[r2SCAN+rVV10] C21H17ClFN3O2 (P1, #1): density-of-states mass of conduction electrons = 14 m₀, CB effective density of states at room temperature = 1.3e+21 cm^-3, energy of the next conduction band above the lowest one = 0.14 eV, valence-band hole effective mass = 6.4 m₀, hole DOS effective mass = 6.7 m₀, effective DOS Nv (T = 300 K) = 4.3e+20 cm^-3
[r2SCAN+rVV10] C8H6O2 (P2_1/c, #14): density-of-states mass of conduction electrons = 3.6 m₀, CB effective density of states at room temperature = 1.7e+20 cm^-3, energy of the next conduction band above the lowest one = 0.00 eV, valence-band hole effective mass = 6.2 m₀, hole DOS effective mass = 6.4 m₀, effective DOS Nv (T = 300 K) = 4.1e+20 cm^-3
[r2SCAN+rVV10] EuFrI3 (Cmcm, #63): density-of-states mass of conduction electrons = 0.49 m₀, CB effective density of states at room temperature = 8.6e+18 cm^-3, E(next same-spin CB) − E(lowest CB) = 0.02 eV, opposite-spin CB edge relative to the overall CB minimum = 0.42 eV, valence-band hole effective mass = 40 m₀, hole DOS effective mass = 22 m₀
[r²SCAN] Mg3As2 (P4_2/nmc, #137): density-of-states mass of conduction electrons = 0.31 m₀, CB effective density of states at room temperature = 4.3e+18 cm^-3, energy of the next conduction band above the lowest one = 0.11 eV, valence-band hole effective mass = 1.0 m₀, hole DOS effective mass = 3.3 m₀, effective DOS Nv (T = 300 K) = 1.5e+20 cm^-3
[r2SCAN+U] 1T-NiLi2O2: density-of-states mass of conduction electrons = 18 m₀, CB effective density of states at room temperature = 1.9e+21 cm^-3, E(next same-spin CB) − E(lowest CB) = 0.07 eV, valence-band hole effective mass = 2.7 m₀, hole DOS effective mass = 5.5 m₀, effective DOS Nv (T = 300 K) = 3.2e+20 cm^-3
[r²SCAN] BaTa2O11P2 (R-3m, #166): density-of-states mass of conduction electrons = 1.2 m₀, CB effective density of states at room temperature = 3.5e+19 cm^-3, energy of the next conduction band above the lowest one = 0.18 eV, valence-band hole effective mass = 2.1 m₀, hole DOS effective mass = 7.3 m₀, effective DOS Nv (T = 300 K) = 4.9e+20 cm^-3
[r2SCAN+U] NiTlLiF6 (P4_2nm, #102): density-of-states mass of conduction electrons = 0.67 m₀, CB effective density of states at room temperature = 1.4e+19 cm^-3, E(next same-spin CB) − E(lowest CB) = 0.85 eV, hole DOS effective mass = 37 m₀, effective DOS Nv (T = 300 K) = 5.7e+21 cm^-3, splitting between the top valence band and the next same-spin band = 0.00 eV
[r²SCAN] AmO2H2Cl (P2_1/m, #11): density-of-states mass of conduction electrons = 21 m₀, CB effective density of states at room temperature = 2.3e+21 cm^-3, E(next same-spin CB) − E(lowest CB) = 0.00 eV, hole DOS effective mass = 28 m₀, effective DOS Nv (T = 300 K) = 3.7e+21 cm^-3, splitting between the top valence band and the next same-spin band = 0.00 eV
[r²SCAN] NpBa2F8 (C2/m, #12): density-of-states mass of conduction electrons = 25 m₀, CB effective density of states at room temperature = 3.1e+21 cm^-3, E(next same-spin CB) − E(lowest CB) = 0.14 eV, opposite-spin CB edge relative to the overall CB minimum = 0.87 eV, valence-band hole effective mass = 48 m₀, hole DOS effective mass = 18 m₀
[r2SCAN+rVV10] SmPr2Na3Se6 (C2/m, #12): density-of-states mass of conduction electrons = 1.2 m₀, CB effective density of states at room temperature = 3.4e+19 cm^-3, energy of the next conduction band above the lowest one = 0.41 eV, valence-band hole effective mass = 1.1 m₀, hole DOS effective mass = 3.3 m₀, effective DOS Nv (T = 300 K) = 1.5e+20 cm^-3
[r2SCAN+rVV10] SnK6Br8 (R-3, #148): density-of-states mass of conduction electrons = 4.9 m₀, CB effective density of states at room temperature = 2.7e+20 cm^-3, energy of the next conduction band above the lowest one = 0.07 eV, valence-band hole effective mass = 16 m₀, hole DOS effective mass = 7.6 m₀, effective DOS Nv (T = 300 K) = 5.2e+20 cm^-3
[r2SCAN+rVV10] C10H15NO3 (P21): density-of-states mass of conduction electrons = 8.3 m₀, CB effective density of states at room temperature = 6e+20 cm^-3, energy of the next conduction band above the lowest one = 0.05 eV, valence-band hole effective mass = 8.7 m₀, hole DOS effective mass = 8.7 m₀, effective DOS Nv (T = 300 K) = 6.5e+20 cm^-3
[r²SCAN] CdKRbH4 (Cmcm, #63): density-of-states mass of conduction electrons = 0.60 m₀, CB effective density of states at room temperature = 1.2e+19 cm^-3, energy of the next conduction band above the lowest one = 0.58 eV, valence-band hole effective mass = 1.0 m₀, hole DOS effective mass = 1.2 m₀, effective DOS Nv (T = 300 K) = 3.4e+19 cm^-3
[r2SCAN+U] PaMnCd2O6 (P-1, #2): density-of-states mass of conduction electrons = 5.8 m₀, CB effective density of states at room temperature = 3.5e+20 cm^-3, E(next same-spin CB) − E(lowest CB) = 0.37 eV, valence-band hole effective mass = 1.7 m₀, hole DOS effective mass = 2.8 m₀, effective DOS Nv (T = 300 K) = 1.2e+20 cm^-3
[r2SCAN+U] V4O5F7 (P1, #1): density-of-states mass of conduction electrons = 3.2 m₀, CB effective density of states at room temperature = 1.5e+20 cm^-3, E(next same-spin CB) − E(lowest CB) = 0.31 eV, valence-band hole effective mass = 29 m₀, hole DOS effective mass = 22 m₀, effective DOS Nv (T = 300 K) = 2.6e+21 cm^-3
[r2SCAN+U] V3WP6O24 (P1, #1): density-of-states mass of conduction electrons = 12 m₀, CB effective density of states at room temperature = 1e+21 cm^-3, E(next same-spin CB) − E(lowest CB) = 0.01 eV, opposite-spin CB edge relative to the overall CB minimum = 0.73 eV, valence-band hole effective mass = 31 m₀, hole DOS effective mass = 12 m₀
[r2SCAN+rVV10] NH4SbO2 (P2_1/c, #14): density-of-states mass of conduction electrons = 1.4 m₀, CB effective density of states at room temperature = 4.1e+19 cm^-3, energy of the next conduction band above the lowest one = 0.00 eV, valence-band hole effective mass = 2.0 m₀, hole DOS effective mass = 3.1 m₀, effective DOS Nv (T = 300 K) = 1.3e+20 cm^-3
[r2SCAN+rVV10] BiNa2AsSe4 (P2/m, #10): density-of-states mass of conduction electrons = 0.23 m₀, CB effective density of states at room temperature = 2.9e+18 cm^-3, energy of the next conduction band above the lowest one = 1.01 eV, valence-band hole effective mass = 1.1 m₀, hole DOS effective mass = 3.2 m₀, effective DOS Nv (T = 300 K) = 1.4e+20 cm^-3
[r²SCAN] CuAgAs2O6 (C2/c, #15): density-of-states mass of conduction electrons = 0.78 m₀, CB effective density of states at room temperature = 1.7e+19 cm^-3, energy of the next conduction band above the lowest one = 1.62 eV, valence-band hole effective mass = 11 m₀, hole DOS effective mass = 19 m₀, effective DOS Nv (T = 300 K) = 2.1e+21 cm^-3
[r²SCAN] CuU3O10 (P-1): density-of-states mass of conduction electrons = 14 m₀, CB effective density of states at room temperature = 1.3e+21 cm^-3, E(next same-spin CB) − E(lowest CB) = 0.01 eV, valence-band hole effective mass = 6.0 m₀, hole DOS effective mass = 5.8 m₀, effective DOS Nv (T = 300 K) = 3.5e+20 cm^-3
[r2SCAN+rVV10] KIBr (C2/m): density-of-states mass of conduction electrons = 2.9 m₀, CB effective density of states at room temperature = 1.3e+20 cm^-3, energy of the next conduction band above the lowest one = 2.44 eV, valence-band hole effective mass = 2.1 m₀, hole DOS effective mass = 6.2 m₀, effective DOS Nv (T = 300 K) = 3.9e+20 cm^-3
[r²SCAN] AgK3F7 (Cm, #8): density-of-states mass of conduction electrons = 19 m₀, CB effective density of states at room temperature = 2.1e+21 cm^-3, opposite-spin CB edge relative to the overall CB minimum = 0.10 eV, valence-band hole effective mass = 42 m₀, hole DOS effective mass = 29 m₀, effective DOS Nv (T = 300 K) = 3.9e+21 cm^-3
[r²SCAN] MgGeWO6 (P-31c): density-of-states mass of conduction electrons = 1.1 m₀, CB effective density of states at room temperature = 3e+19 cm^-3, energy of the next conduction band above the lowest one = 0.00 eV, valence-band hole effective mass = 2.8 m₀, hole DOS effective mass = 8.9 m₀, effective DOS Nv (T = 300 K) = 6.7e+20 cm^-3
[r2SCAN+U] MgCr2Ge4O12 (C2): density-of-states mass of conduction electrons = 1.4 m₀, CB effective density of states at room temperature = 4e+19 cm^-3, E(next same-spin CB) − E(lowest CB) = 0.18 eV, opposite-spin CB edge relative to the overall CB minimum = 0.42 eV, valence-band hole effective mass = 9.2 m₀, hole DOS effective mass = 8.1 m₀